Q: What does r²SCAN+SOC give for YGe₂ (space group I4₁/amd)?
A: The formation energy per atom is -0.58 eV atom⁻¹.

Q: What does SevenNet-0 (machine-learned potential) give for ordered Hf₂.₅Zr₀.₅S (space group C2)?
A: The formation energy per atom is -0.65 eV atom⁻¹.

Q: What does LDA give for Sr3Mg2Cu2As4 (space group P-3m1) (remark: doubtful: it includes the strain energy of another functional's geometry)?
A: The formation energy per atom is -0.88 eV atom⁻¹.

Task: estimate the GGA-PBEsol result for AlGa₄BAs₄Sb₂ (space group Cm).
Answer: formation energy per atom -0.14 eV atom⁻¹

Task: estimate the GGA-PBEsol result for Y₄GeBiSe₂ (space group Imma) (Imma-type order, 46% pairs of dissimilar atoms).
Answer: formation energy per atom -1.43 eV atom⁻¹

Q: What does GGA-PBEsol give for SnTi₂PbO₆ (space group Fm-3m)?
A: The formation energy per atom is -2.34 eV atom⁻¹.

Q: What does MACE-MPA-0+D3(BJ) (machine-learned potential) give for Zn₂CuSr₂Sb₃ (space group P6₃/mmc)?
A: The formation energy per atom is -0.55 eV atom⁻¹.

Q: What does r²SCAN give for ZnPb₅STe₅ (space group P3m1)?
A: The formation energy per atom is -0.37 eV atom⁻¹.